{"compound": "the reaction SiH2OC(CF3)(CHC(CF3)(O))* → hfac* + SiH2* on Ir(100)", "system": "hfac: hexafluoroacetylacetonate", "method": "RPBE//rev-vdW-DF2", "remark": "not checked against measurements", "reaction energy (each species adsorbed separately) [eV]": -0.39}
{"compound": "(001) face of silicon (2×1 structure, rest of the surface covered with H)", "system": "band of the antisymmetric deformation of SiH3 bonded to C (2 modes per cell) at the reacting site after the step Si2H6(g) → SiH3* + SiH3* (at the two atoms of one dimer (bare Si and bare C)), 2.4 nm² cell", "method": "rev-vdW-DF2", "remark": "the product may have lower forms", "harmonic wavenumber (intensity-weighted mean) [cm-1]": 909}
{"compound": "c-BN", "system": "Co interstitial migration, path: the lowest for long-range travel, charge +1", "method": "PBEsol", "remark": "not checked against measurements", "migration barrier [eV]": 1.33}
{"compound": "single palladium atom supported on bare α-Al2O3(0001)", "method": "PBEsol", "remark": "the same calculation in r2SCAN+rVV10 missed its lab check on metal adatoms", "adsorption energy from the free atom (negative if bound) [eV]": -1.703}
{"compound": "monoclinic ZrO2", "space_group": "P21/c", "system": "substitutional N impurity at the O site complexed with a substitutional Nb impurity at the Zr site, charge 0, on the O site with 4 Zr at 2.15 to 2.27 Å, atom: N with 1 Nb at 1.95 Å and 3 Zr at 2.20 to 2.32 Å, part of the defect", "method": "r2SCAN", "Bader charge of N (ground state) [e]": -1.56}
{"compound": "Co_Mo-V_Se defect pair in a free-standing 2H-MoSe2 monolayer", "method": "dielectric-dependent range-separated hybrid r2SCAN", "remark": "such values missed their lab check", "transition level above valence band (-1/-2) [eV]": 2.20, "transition level below conduction band (-1/-2) [eV]": 0.23, "transition level relative to the vacuum level (-1/-2) [eV]": -3.78}
{"compound": "TaSi2 (tantalum silicide)", "space_group": "P6222", "system": "Bi diffusing by the vacancy mechanism, on Si's site, paired with a vacancy of Si", "method": "RPBE on r2SCAN geometries", "remark": "not checked against measurements; activation energies built on it missed their lab check", "migration barrier (along [001]) [eV]": 1.41, "upper bound on the migration barrier (in all three dimensions) [eV]": 1.47, "top of the highest hop in which the guest moves (above the lowest guest-vacancy pair) [eV]": 0.49}
{"compound": "Ta4N5", "space_group": "I4/m", "system": "Os on N's site, the lowest of the inequivalent sites, rich limits set by the pure elements or spontaneous vacancies, ignoring other compounds", "method": "RPBE on r2SCAN geometries", "remark": "not checked against measurements", "solution energy (Ta-rich, Os from bulk Os) [eV]": 2.99, "solution energy (N-rich, Os from bulk Os) [eV]": 4.40}
{"compound": "adlayer of Cp on Al-terminated D023-ZrAl3(110)", "system": "2.45 nm² cell", "method": "optB88-vdW//rev-vdW-DF2", "remark": "not checked against measurements", "mean formation energy per adsorbate (3.7 per nm², against CH4(g) and H2(g)) [eV]": 5.11, "mean formation energy per adsorbate (4.1 per nm², against CH4(g) and H2(g)) [eV]": 5.20, "mean formation energy per adsorbate (4.5 per nm², against CH4(g) and H2(g)) [eV]": 5.36, "mean formation energy per adsorbate (4.9 per nm², against CH4(g) and H2(g)) [eV]": 5.56}
{"compound": "second saddle point for aqueous scission of the Si-N bond in Si(OH)F2-NHSiH3 by H3PO4 in the presence of H3O⁺ (silicon nitride cluster model)", "system": "3 further explicit waters, etchant at 1 mol/L, its parts already together, associative path; at this point: H transfer", "method": "ωB97M-V/SMD//B3LYP-D4", "Si-N Wiberg bond order (bond to the leaving group)": 0.65, "intrinsic atomic orbital charge on the central Si [e]": 1.95, "intrinsic atomic orbital charge on the leaving N [e]": -1.11}
{"compound": "zinc-blende-type AlN alloyed with Li and Si at cation fractions of 8.33% and 16.7%, respectively", "system": "stress-free, one quasi-random Al36Si8Li4N48 cell", "method": "LDA", "remark": "not checked against measurements", "lattice constant a [Å]": 4.316}
{"compound": "antipolar orthorhombic (Pbca) Hf0.5Zr0.5O2 with uncompensated vacancies on 3.12% of the O sites", "system": "clamped to the polar phase's (001) plane at -2% biaxial strain, in its own lowest orientation, one quasi-random Hf16Zr16O62 cell", "method": "r2SCAN", "remark": "not checked against measurements", "calculated band gap (counting any defect levels) [eV]": 1.72}
{"compound": "Pd2Si (palladium silicide)", "space_group": "P-62m", "system": "Os interstitial migration", "method": "RPBE on r2SCAN geometries", "remark": "not checked against measurements; the whole cell distorts, so it may depend on the cell's size", "migration barrier (within the (001) plane) [eV]": 2.14, "migration barrier (in all three dimensions) [eV]": 2.96, "solution energy at the highest saddle (against bulk Os) [eV]": 3.74, "migration barrier as a true interstitial, never resting on a host atom's site [eV]": 2.80}
{"compound": "unmodified RuO2 (110) surface", "system": "ordered monolayer of the amine C12H27N (R-NH2 → RNH2*, R = dodecyl), 2.55 molecules per nm², 1 per cell", "method": "rev-vdW-DF2", "remark": "this kind of calculation missed its lab check; r2SCAN+rVV10's magnetism here may be an artefact; without spin, though the layer may be magnetic", "monolayer thickness (from the uncoated surface's top atom to the molecules', not counting H) [Å]": 7.7}
{"compound": "amorphous In-Ga oxide (In:Ga = 1:5)", "system": "Ga atom (bonded to 5 O at 1.82 to 2.03 Å), defect-free, quenched sample 5", "method": "HSE06 on r2SCAN geometries", "remark": "such values missed their lab check; a learned potential made the glass", "quadrupole coupling C_Q of ⁷¹Ga [MHz]": -12.6}
{"compound": "amorphous Ga-Zn oxide (Ga:Zn = 2:1)", "system": "Ga atom (with a share of the trapped electrons; neighbours O at 1.83, 1.83 and 2.00 Å; nearest metal Ga at 2.42 Å; 1.48 Å from the defect) at an O vacancy with one H 3.6 Å away (charge -1; as H on metal; the missing O was bonded to 2 Ga and 1 Zn; the metals nearest to the vacant site are Ga at 1.5 Å, Ga at 1.6 Å, Zn at 2.1 Å, Ga at 3.2 Å and Ga at 3.2 Å)", "method": "LAK on r2SCAN geometries", "remark": "such values missed their lab check; a learned potential made the glass; metals trap two of the electrons; includes a lasting rearrangement of the glass", "quadrupole coupling C_Q of ⁷¹Ga [MHz]": 27.3, "field-gradient asymmetry η": 0.86}
{"compound": "adsorbate-free Mo(110)", "system": "surface Mo atom (bonded to 10 Mo, and to 3 C of the adsorbate; 0.1 Å above the adsorbate-free surface's top heavy atom) beside the adsorbed product of the step CoCp2 → Co(C5H5)* + C5H5*, coverage 0.89 per nm²", "method": "r2SCAN+rVV10", "remark": "the product may have lower forms", "shortest bond length Mo-Mo [Å]": 2.72, "longest bond length Mo-Mo [Å]": 3.19, "shortest bond length Mo-C (to the adsorbate) [Å]": 2.24, "longest bond length Mo-C (to the adsorbate) [Å]": 2.55}
{"compound": "fluorinated m-HfO2(001) with 7.6 bridging F/nm²", "system": "C atom (bonded to H and 2 O) of intact adsorbed HCOOH, coverage 0.95 per nm²", "method": "HSE06 ΔSCF on r2SCAN+rVV10 geometries", "remark": "not checked against measurements; one of several forms of this termination; the surface is metastable, as it has a lower form; less sure, as electrons probably drifted into a level that the hole pulls down", "core-level C 1s binding-energy shift (relative to C bonded to H and 2 O in gaseous HCOOH) [eV]": -0.30}
{"compound": "the reaction Rh(hfac)(CO)2* → Rh(hfac)(CO)* + CO* on Rh(111) precovered with 23.5 B per nm²", "system": "1.57 nm² cell, hfac: hexafluoroacetylacetonate", "method": "harmonic transition-state theory on r2SCAN+rVV10//rev-vdW-DF2", "remark": "the same calculation in rev-vdW-DF2 missed its lab check on clean surfaces' barriers; the layer has a lower arrangement that the search missed; the barrier may be too high, as the path starts above the reactants' lowest state; the surface itself rearranges; the search may have missed a lower arrangement of the layer; the slab's lower magnetic state isn't used; may be too fast, as any rise to the separated fragments isn't counted", "log10 of the reaction probability per collision from the gas (300 °C)": 0.0}
{"compound": "a-InGaZnO (In:Ga:Zn = 2:1:3)", "system": "O atom (bonded to 2 Ga and 1 Zn at 1.84 to 2.00 Å), defect-free, quenched sample 6", "method": "HSE06 on r2SCAN geometries", "remark": "such values missed their lab check; a learned potential made the glass", "quadrupole coupling C_Q of ¹⁷O [MHz]": 4.15}
{"compound": "monoclinic Ga2O3", "system": "substitutional Hf impurity at the Ga site complexed with a Ga monovacancy, on the Ga site with 4 O neighbours at a mean 1.84 Å and the Ga site with 4 O neighbours at a mean 1.84 Å, net spin 2 μB at charge 0 and 1 μB at charge -1", "method": "r2SCAN", "remark": "it has rearranged away from the named sites; one charge is never the lowest (negative U); such barriers missed their lab check, and real ones can be far lower", "classical capture barrier from the configuration-coordinate curves (electron capture at charge 0) [eV]": 0.86}
{"compound": "HF-mediated Si–N bond cleavage in the SiF3-NHSiH3 cluster model of SiN_x in water", "system": "no further explicit waters, etchant at 1 mol/L, associative path", "method": "B3LYP-D4/C-PCM", "remark": "this method missed its lab check; ωB97M-V's Si-N barriers are far below those from measured etch rates", "Gibbs energy rise at 25 °C (between the two points that set ωB97M-V's barrier) [kJ/mol]": 79.9}
{"compound": "restructured variant of non-crystalline Si3N4 carrying both NH and F", "system": "recoil ejection of Si from the surface, kick along the outward normal to the Si atom, which has 4 Si-N bonds to the surface and lies 1.73 Å below the highest atom, 1.16 nm² cell at 0 K, one trajectory after a recoil of 18.44 eV", "method": "r2SCAN molecular dynamics", "remark": "a learned potential made the glass", "gain in potential energy (at 4.94 fs) [eV]": 3.31, "gain in potential energy (at 10.74 fs) [eV]": 5.21, "gain in potential energy (at 17.17 fs) [eV]": 7.19, "gain in potential energy (at 22.92 fs) [eV]": 8.77, "gain in potential energy (at 30.52 fs) [eV]": 10.67, "gain in potential energy (at 39.32 fs) [eV]": 12.21}
{"compound": "Hf0.5Zr0.5O2/SiO2/Si(001)", "system": "O atom (bonded to 3 Zr at 2.07 to 2.38 Å and 1 Hf at 2.15 Å; 2.4 Å from the defect's centre; 2.7 Å into the amorphous Hf0.5Zr0.5O2 from the SiO2/Hf0.5Zr0.5O2 interface nearest the channel's lower face) at an O vacancy (charge 0; 0.9 Å into the amorphous Hf0.5Zr0.5O2 from the SiO2/Hf0.5Zr0.5O2 interface nearest the channel's lower face) in a stack", "method": "HSE06 ΔSCF", "remark": "atoms' shifts narrowly missed their lab check; one small model of the interface; includes this model's interface dipole", "core-level O 1s binding-energy shift (relative to the mean line inside the amorphous SiO2 on the channel's upper face without the defect) [eV]": -0.98}